Simulation summary

crystal	symmetry	system	functional	remark	result
KBeP	P-6m2	-	PBEsol	doubtful	harmonic mean of the directional hole effective masses 0.450 m0
HfGeO4	I-4m2	-	LDA (VWN)	-	calculated band gap 2.96 eV
Ra2MgSeO6	Fm-3m	-	PBEsol	-	calculated band gap 0.61 eV
HfAu	P4/mmm	-	r2SCAN	-	phonon resistivity ρph perpendicular to c at T = 300 K 23.63 μΩ cm; phonon-limited electrical resistivity ρc at 300 K 28.71 μΩ cm; λep 0.950; average distance an electron travels between collisions at 300 K 2.987 nm
Ba2MgS2Br2	I4/mmm	-2% biaxial strain in the (100) plane	r2SCAN	-	calculated minimum direct band gap 3.247 eV
BaCu2Bi2	P4/nmm	-	HISS	doubtful	DOS near EF (about ±0.2 eV) 0.281 states/eV per atom
Sr6SeTe3S2	C2	-	PBEsol	-	calculated band gap 1.62 eV
CaNi2InZn2	P-3m1	-	LDA	without LO-TO splitting	highest Γ-point phonon frequency 222 1/cm
Ca4PbTeSe4	I4/m	-	PBEsol	-	harmonic mean of the directional hole effective masses 0.185 m0; isotropic shear modulus μ (Hill approximation) 30.08 GPa; isotropic Young's modulus in the Voigt–Reuss–Hill (VRH) scheme 75.11 GPa; elastic tensor component C11 105.7 GPa; elastic tensor component C12 28.28 GPa
ScHfN2	R-3m	-	LDA	-	calculated band gap 0.00 eV
Ba3OS2	P-3m1	+2.4% uniaxial strain along [1-100]	mBEEF	-	mean atomic volume 29.2 Å3/atom
LiS	P-1	-	PET-OMat-S (machine-learned potential)	-	mean atomic volume 18.0 Å3/atom
YHOSe	P2_1/m	-3% biaxial strain in the (001) plane	r2SCAN	-	lowest Γ-point phonon frequency excluding acoustic modes (imaginary reported as negative) 95.01 1/cm
SnCl2	C2/m	-1.2% biaxial strain in the (100) plane	rVV10	-	lowest Γ-point phonon frequency excluding acoustic modes (imaginary reported as negative) 26.06 1/cm
TaNbCo6	Fm-3m	+1% biaxial strain in the (110) plane	r2SCAN	-	λep 0.178; average distance an electron travels between collisions at 300 K 12.78 nm
VWRhPd	Pmmm	-	LDA	-	DOS near EF (about ±0.2 eV) 0.594 states/eV per atom; average electron speed at the Fermi level 5.341 10⁵ m/s